First-principles data

tetragonal CoPtNi6 [P4/mmm, no. 123], neutral platinum vacancy, supercell of 32 atoms by PBEsol+DMFT → largest long-lived d-shell local moment in the paramagnetic state 1.521 μ_B, largest instantaneous d-shell moment m_inst 1.842 μ_B
triclinic AgSe2O5 [P-1, no. 2], cadmium replacing silver, substituted fraction x = 1/4 by LDA (remark: doubtful: it includes the strain energy of another functional's geometry) → substitution energy E_sub -1.97 eV
tetragonal Ni5SiSe2 [I4/mmm, no. 139] by PBEsol+DMFT → largest long-lived d-shell local moment in the paramagnetic state 0.087 μ_B, largest instantaneous d-shell moment m_inst 1.022 μ_B, mass enhancement factor 1.329
triclinic Zn2HgSe3 [P1, no. 1] by LDA (remark: doubtful: it includes the strain energy of another functional's geometry) → heat of formation -0.37 eV/atom